First-principles data

Calculations on ScTiNi (space group Pnma) with r2SCAN yield a formation energy per atom of -0.4 eV per atom.